We ran GGA-PBEsol on LiNi₂P₂ [I4/mmm] and found that its C33 is 260.9 GPa, its C44 is 44.05 GPa, its polycrystalline Poisson's ratio ν (Hill average) is 0.344, its isotropic aggregate VP is 6.333 km/s, its aggregate shear-wave velocity VS is 3.085 km/s and its θD from the mean sound velocity is 443.0 K.
We ran HSE06 on HfRh₂Sc₂ [P-3m1] and found that its C33 is 136.5 GPa, its C44 is 64.57 GPa, its polycrystalline Poisson's ratio ν (Hill average) is 0.338, its isotropic aggregate VP is 4.731 km/s, its aggregate shear-wave velocity VS is 2.341 km/s and its θD from the mean sound velocity is 289.7 K.
When GeMgN₂ [P3m1] is calculated with r²SCAN, the C33 is 293.9 GPa, the C44 is 61.37 GPa, the polycrystalline Poisson's ratio ν (Hill average) is 0.269, the isotropic aggregate VP is 7.606 km/s, the aggregate shear-wave velocity VS is 4.273 km/s and the θD from the mean sound velocity is 619.5 K.
When In₃Ir₂ [P-3m1] is calculated with HSE06, the C33 is 279.0 GPa, the C44 is 50.88 GPa, the polycrystalline Poisson's ratio ν (Hill average) is 0.333, the isotropic aggregate VP is 4.261 km/s, the aggregate shear-wave velocity VS is 2.134 km/s and the θD from the mean sound velocity is 265.6 K.
When La₄SSe₂Sn [I4/mmm] is calculated with HSE06, the C33 is 170.9 GPa, the C44 is 23.51 GPa, the ω_max(Γ) of the simulation cell is 230.6 cm-1, the E_mix (ref. La₄SnSe₃ and La₄SnS₃, both I4/mmm) is 0.712 meV atom⁻¹, the polycrystalline Poisson's ratio ν (Hill average) is 0.262 and the isotropic aggregate VP is 4.378 km/s.
When Ag₃SbTe₃ [R3c] is calculated with GGA-PBEsol, the C33 is 56.71 GPa, the C44 is 14.20 GPa, the polycrystalline Poisson's ratio ν (Hill average) is 0.354, the isotropic aggregate VP is 2.853 km/s, the aggregate shear-wave velocity VS is 1.355 km/s and the θD from the mean sound velocity is 150.9 K.
We ran HSE06 on PPd₂SnSr [I4mm] and found that its C33 is 132.2 GPa, its C44 is 37.24 GPa, its polycrystalline Poisson's ratio ν (Hill average) is 0.326, its isotropic aggregate VP is 4.303 km/s, its aggregate shear-wave velocity VS is 2.184 km/s and its θD from the mean sound velocity is 266.1 K.
When As₄CdSi₂Zn [I-4] is calculated with PBE0, the C33 is 104.9 GPa, the C44 is 54.93 GPa, the polycrystalline Poisson's ratio ν (Hill average) is 0.260, the isotropic aggregate VP is 5.129 km/s, the aggregate shear-wave velocity VS is 2.921 km/s and the θD from the mean sound velocity is 341.0 K.